Computed values

compound	symmetry	case	functional	average screening-induced shift of the aluminum 2p3/2 level [eV]
AlPt2Tm	Fm-3m	element: Al	DFT-r2SCAN	0.24